Simulation summary

r2SCAN ΔSCF on r2SCAN+rVV10 geometries run on clean Mo(110), Si atom (in C3H9Si; bonded to 3 C, and to 3 Mo of the surface) of the adsorbed product of the step SiHMe3 → SiMe3* + H*, adsorbed at an areal density of 0.89/nm² (remark: not checked against measurements; the product may have lower forms) finished: core-level Si 2p3/2 binding-energy shift (relative to Si bonded to H and 3 C in gaseous SiHMe3, after adding the adsorbate-free surface's work function) = -1.54 eV, initial-state part of the Si 2p3/2 shift (relative to Si bonded to H and 3 C in gaseous SiHMe3, after adding the adsorbate-free surface's work function) = 1.36 eV, final-state (screening) part of the Si 2p3/2 shift (relative to Si bonded to H and 3 C in gaseous SiHMe3, after adding the adsorbate-free surface's work function) = -2.90 eV
PBEsol ΔSCF on r2SCAN+rVV10 geometries run on OH-terminated α-cristobalite SiO2(101) bearing 4.9 single Si–OH groups per square nanometer, Si atom (in Cl4Si2; bonded to 3 Cl and Si) of the adsorbed product of the step O-Si(SiCl3)Cl2* + H → O-Si(SiCl3)Cl* + HCl (earlier: Si2Cl6 binds at O-H and loses Cl as HCl; SiCl3 = trichlorosilyl), adsorbed at an areal density of 0.61/nm² (remark: not checked against measurements; the product may have lower forms) finished: chemical shift ΔE_b of the silicon 2p3/2 binding energy relative to silicon bonded to 3 chlorine atoms and to silicon in Si2Cl6 vapour = -0.83 eV
PBEsol ΔSCF on r2SCAN+rVV10 geometries run on amorphous Al2O3 surface at a coverage of 7.2 F atoms per nm², Si atom (bonded to 3 C and Cl) of intact adsorbed SiMe3Cl, adsorbed at an areal density of 0.90/nm² (remark: not checked against measurements; one small patch, and a learned potential made the glass; the surface is metastable, as it has a lower form) finished: Si 2p3/2 BE shift referenced to Si attached to 3 C and one Cl in chlorotrimethylsilane vapor = 0.67 eV
PBEsol ΔSCF on r2SCAN+rVV10 geometries run on bare Ru(0001), Si atom (bonded to 3 Ru of the surface) of the adsorbed product of the step SiH2Cl* → SiH2* + Cl* (earlier: SiH2Cl2 dissociates at its bond to Cl), coverage 0.99 per nm² (remark: not checked against measurements; two H had left the Si atom beforehand, which the equation doesn't show; the product may have lower forms) finished: work-function-corrected Si 2p3/2 BE shift (adsorbate-free surface Φ added) relative to Si coordinated by 2 H and 2 Cl in gas-phase SiH2Cl2 = -4.91 eV
HSE06 ΔSCF on r2SCAN+rVV10 geometries run on (0001) face of beta-Si3N4 bearing 6.0 NH2 and 6.0 NH species per square nanometre, Si atom (in Cl4Si2; bonded to Cl and Si, and to 2 N of the surface) of the adsorbed product of the step N-H* + N-Si(SiCl3)Cl2* → (N)2Si(SiCl3)Cl* + HCl (earlier: Si2Cl6 binds at N-H and loses Cl as HCl; SiCl3 = trichlorosilyl), adsorbed at an areal density of 0.67/nm² (remark: not checked against measurements; the product may have lower forms) finished: chemical shift ΔE_b of the silicon 2p3/2 binding energy relative to silicon bonded to 3 chlorine atoms and to silicon in Si2Cl6 vapour = -4.24 eV
RPBE ΔSCF on r2SCAN+rVV10 geometries run on bare TiN (100) substrate, Si atom (in Cl2HSi; bonded to H and 2 Cl, and to Ti of the surface) of reacted SiHCl3 (split into Cl2HSi (on Ti) and Cl (on Ti)), adsorbed at an areal density of 0.86/nm² (remark: not checked against measurements; other products may be lower) finished: Si 2p3/2 core-electron binding energy shift (ΔCEBE) relative to Si attached to H and 3 Cl in an isolated SiHCl3 molecule, after adding the adsorbate-free slab's work function = -5.58 eV
RPBE ΔSCF on r2SCAN+rVV10 geometries run on NiSi(010) (clean surface, Pnma indexing, b = shortest axis), Si atom (in ClSi; bonded to Cl, and to Ni and 2 Si of the surface) of reacted SiCl2 (split into ClSi (on Ni and Si) and Cl (on Si)), adsorbed at an areal density of 0.89/nm² (remark: not checked against measurements; the thin slab distorts; the surface is metastable, as it has a lower form; other products may be lower) finished: Si 2p3/2 chemical shift from silicon bonded to 2 Cl in the free SiCl2 molecule, vacuum-referenced by adding the adsorbate-free surface's work function = -4.73 eV
PBEsol ΔSCF on r2SCAN+rVV10 geometries run on hydroxyl-covered monoclinic HfO2(-111) with OH densities of 2.3 nm⁻² (terminal) and 2.3 nm⁻² (bridging), Si atom (in C6H15O3Si; bonded to 3 O, and to 2 O of the surface) of the adsorbed product of the step O-H* + Si(OEt)4 → O-Si(OEt)3* + EtOH, adsorbed at an areal density of 0.76/nm² (remark: not checked against measurements; the product may have lower forms) finished: core-level Si 2p3/2 binding-energy shift (relative to Si bonded to 4 O in gaseous Si(OEt)4) = -0.42 eV
PBEsol ΔSCF on r2SCAN+rVV10 geometries run on amorphous InGaZnO4 with 6.9 OH per nm², Si atom (bonded to 4 F, and to O of the surface) of intact adsorbed SiF4, coverage 0.86 per nm² (remark: not checked against measurements; one small patch, and a learned potential made the glass; the surface is metastable, as it has a lower form; a bond of the surface opens) finished: ΔE_B(Si 2p3/2) relative to Si bound to 4 F in SiF4(g) = -3.34 eV
PBEsol ΔSCF on r2SCAN+rVV10 geometries run on clean Ir(111), Si atom (in Cl2Si; bonded to 2 Cl, and to 3 Ir of the surface) of reacted SiH2Cl2 (split into Cl2Si (on Ir) and 2 × H (on Ir)), adsorbed at an areal density of 0.98/nm² (remark: not checked against measurements; other products may be lower) finished: work-function-corrected Si 2p3/2 BE shift (adsorbate-free surface Φ added) relative to Si coordinated by 2 H and 2 Cl in gas-phase SiH2Cl2 = -2.40 eV
PBEsol ΔSCF on r2SCAN+rVV10 geometries run on clean W(110), Si atom (in ClSi; bonded to Cl, and to 3 W of the surface) of the adsorbed product of the step SiH2Cl2 → SiH2Cl* + Cl*, adsorbed at an areal density of 0.88/nm² (remark: not checked against measurements; the product may have lower forms) finished: work-function-corrected Si 2p3/2 BE shift (adsorbate-free surface Φ added) relative to Si coordinated by 2 H and 2 Cl in gas-phase SiH2Cl2 = -3.34 eV
HSE06 ΔSCF on r2SCAN+rVV10 geometries run on OH/H-terminated Si(100)-(2×1) (one of each per dimer, all OH on the same side of the dimer row), Si atom (in SiH3; bonded to 3 H, and to O of the surface) of reacted Si2H6 (split into SiH3 (on Si) and H4OSi (with OH from the slab, with no bond to the surface)), adsorbed at an areal density of 0.85/nm² (remark: not checked against measurements; other products may be lower) finished: chemical shift ΔE_b of the silicon 2p3/2 binding energy relative to silicon bonded to 3 hydrogen atoms and to silicon in Si2H6 vapour = -0.76 eV
PBEsol ΔSCF on r2SCAN+rVV10 geometries run on bare C54-TiSi2(001), Si atom (bonded to 2 H and 2 N, and to Si of the surface) of intact adsorbed SiH2(NEt2)2, coverage 0.64 per nm² (remark: not checked against measurements; the thin slab distorts; the surface is metastable, as it has a lower form; partly dissociated, with a bond stretched by over 18%) finished: core-level Si 2p3/2 binding-energy shift (relative to Si bonded to 2 H and 2 N in gaseous SiH2(NEt2)2, after adding the adsorbate-free surface's work function) = -2.12 eV
RPBE ΔSCF on r2SCAN+rVV10 geometries run on clean Cu(111), Si atom (in ClSi; bonded to Cl, and to 3 Cu of the surface) of reacted SiCl2 (split into ClSi (on Cu) and Cl (on Cu)), adsorbed at an areal density of 1.14/nm² (remark: not checked against measurements; other products may be lower) finished: Si 2p3/2 chemical shift from silicon bonded to 2 Cl in the free SiCl2 molecule, vacuum-referenced by adding the adsorbate-free surface's work function = -4.78 eV
r2SCAN ΔSCF on r2SCAN+rVV10 geometries run on bare RuAl (110) substrate, Si atom (in C5H16NSi2; bonded to N and 3 C) of reacted SiMe3(NHSiMe3) (split into C5H16NSi2 (on Ru) and CH3 (on Ru)), adsorbed at an areal density of 1.00/nm² (remark: not checked against measurements; other products may be lower) finished: core-level Si 2p3/2 binding-energy shift (relative to Si bonded to N and 3 C in gaseous SiMe3(NHSiMe3), after adding the adsorbate-free surface's work function) = -0.33 eV, initial-state part of the Si 2p3/2 shift (relative to Si bonded to N and 3 C in gaseous SiMe3(NHSiMe3), after adding the adsorbate-free surface's work function) = 1.43 eV, final-state (screening) part of the Si 2p3/2 shift (relative to Si bonded to N and 3 C in gaseous SiMe3(NHSiMe3), after adding the adsorbate-free surface's work function) = -1.76 eV
r2SCAN ΔSCF on r2SCAN+rVV10 geometries run on uncovered (111) face of CoSi2 with a terminal silicon–cobalt–silicon trilayer, Si atom (bonded to O and 3 C) of intact adsorbed SiMe3(OMe), adsorbed at an areal density of 0.91/nm² (remark: not checked against measurements; the hole is probably overscreened in this small cell) finished: core-level Si 2p3/2 binding-energy shift (relative to Si bonded to O and 3 C in gaseous SiMe3(OMe), after adding the adsorbate-free surface's work function) = 0.55 eV, final-state (screening) part of the Si 2p3/2 shift (relative to Si bonded to O and 3 C in gaseous SiMe3(OMe), after adding the adsorbate-free surface's work function) = -1.70 eV